CoAuSn8 in C222 / PBE (remark: doubtful: it includes the strain energy of another functional's geometry) / formation energy from the elements: -0.05 eV per atom